Calculated properties

ZrCuAl in Imma
functional: DFT-LDA
density of states within about 0.2 eV of the Fermi level: 1.186 states/eV per atom

Zr₂PdAu₃Al₂ in P3m1
functional: HSE06 hybrid DFT
density of states within about 0.2 eV of the Fermi level: 0.347 states/eV per atom

MgLa₄Ag₂Zn in R3̄m, [0001] axis strained uniaxially by +0.5%
functional: r2SCAN+D3(BJ)-ATM
density of states within about 0.2 eV of the Fermi level: 1.024 states/eV per atom
energy relative to the unstrained cell: 0.145 meV/atom
uniaxial stress, positive in tension: 0.335 GPa

CuIn₂Bi in R3m, at 1.5 GPa
functional: DFT (PBEsol)
density of states within about 0.2 eV of the Fermi level: 0.429 states/eV per atom
mean Fermi velocity: 9.335 10⁵ m/s